compound & space group & system & method & remark & formation energy E$_f$ [eV] \\
\hline
Ta$_3$S$_2$ & I4/mmm & neutral $\mathrm{O_{i}}$ center, 25-site supercell, all Δμ = 0 relative to the elemental phases & SevenNet-l3i5 (machine-learned potential) & doubtful: it includes the strain energy of another functional's geometry & -0.74 \\
La$_3$YGa$_4$ & P4/mmm & neutral $\mathrm{C_{i}}$ center, 32-site supercell, all Δμ = 0 relative to the elemental phases & hybrid DFT (HSE06) & doubtful: it includes the strain energy of another functional's geometry & 0.41 \\
SrMgPd2Ga & I-4m2 & neutral Sr interstitial, 25-atom cell, from the pure elements & hybrid DFT (HSE06) & doubtful: it includes the strain energy of another functional's geometry & 2.80 \\
Ga4P3As & P2221 & neutral Ga vacancy (next to 2 As and 2 P), 32-atom cell, from the pure elements & r²SCAN+D3(BJ) & - & 4.16 \\
SrNiGe$_2$ & R$\bar{3}$m & neutral $\mathrm{Va_{Ge}}$ center, 32-site supercell, all Δμ = 0 relative to the elemental phases & r²SCAN+rVV10 & - & 1.60 \\
Cd3Hg3S2Te4 & Pm & neutral Cd vacancy (next to 4 Te), 24-atom cell, from the pure elements & DFT (PBEsol) & doubtful & 1.84 \\
TiNi$_3$Si$_4$ & Pm & neutral $\mathrm{Va_{Ti}}$ center, 32-site supercell, all Δμ = 0 relative to the elemental phases & DFT (PBEsol) & - & 2.26 \\
B4P3Sb & Amm2 & neutral P vacancy (site 1 of 2), 64-atom cell, from the pure elements & DFT (r2SCAN) & - & 2.23 \\
Sr$_2$Au$_2$PAs & P$\bar{6}$m2 & neutral $\mathrm{Au_{As}}$ center, 24-site supercell, all Δμ = 0 relative to the elemental phases & SCAN+rVV10 & - & 1.25 \\
In$_7$AlP$_8$ & Fmm2 & neutral $\mathrm{P_{In}}$ center (site 1 of 3), 32-site supercell, all Δμ = 0 relative to the elemental phases & hybrid DFT (HSE06) & doubtful: it includes the strain energy of another functional's geometry & 2.88 \\
GdCo$_2$Si$_2$ & I4/mmm & neutral $\mathrm{Va_{Gd}}$ center, 40-site supercell, all Δμ = 0 relative to the elemental phases & PET-OMat-S (machine-learned potential) & - & 3.88 \\
HfNb$_3$V$_2$N$_6$ & P3m1 & neutral $\mathrm{Va_{N}}$ center (site 1 of 6), 48-site supercell, all Δμ = 0 relative to the elemental phases & r²SCAN+D3(BJ)-ATM+SOC & - & 2.73 \\